- N on O's site in amorphous InGaZnO4, at an O site originally bonded to Ga at 1.93 Å, Zn at 1.95 Å, Ga at 1.97 Å: HISS (remark: a learned potential made the glass; not checked against measurements, and a related check on crystals missed; one site in one model; includes a lasting rearrangement of the glass) trap depth E_c − E_t (+/−) 0.98 eV, trap level E_t − E_v (+/−) 2.58 eV